Simulation summary

ordered Pb$_{2}$SnMgTe$_{1.5}$S$_{2.5}$ in P1, no. 1 / HSE06 hybrid DFT / theoretical band gap E$_{g}$: 1.16 eV
cadmium hexafluorozirconate in Fm-3m, no. 225 / r2SCAN meta-GGA / theoretical band gap E$_{g}$: 6.84 eV